Calculated properties

rock-salt MgO co-substituted on the Mg site by 2 Ga and 2 Li in 16 formula units, lowest arrangement found, stress-free, space group P4/mmm by r2SCAN+rVV10 (remark: not checked against measurements) → ECoN(Li) 5.9, maximum deviation of lithium from its ideal crystallographic position 0.00 Å, average Ga bond length 2.006 Å, shortest nearest-neighbour bond length at Ga sites 1.979 Å, ECoN(Ga) 5.9, maximum deviation of gallium from its ideal crystallographic position 0.00 Å